LiGdCoH6 (F-43m)
functional: r2SCAN
volume per atom: 8.3 A^3/atom